{"formula": "α-cristobalite SiO₂(101) surface with 4.9 single silanol groups per nm²", "case": "C atom (in C7H12NZr; bonded to H, 2 C and Zr; one of 5 alike) of the adsorbed product of the step O-Zr(C5H5)(NMe2)2* → O-ZrH(C5H5)(NMe2)* + MeN=CH2 (earlier: ZrCp(NMe2)3 binds at O-H and loses NMe2 as HNMe2), coverage 0.61 per nm²", "xc": "HSE06 ΔSCF on r²SCAN+rVV10 geometries", "remark": "not checked against measurements; the product may have lower forms", "core-level C 1s binding-energy shift (relative to C bonded to H, 2 C and Zr in gaseous ZrCp(NMe2)3) [eV]": 0.55}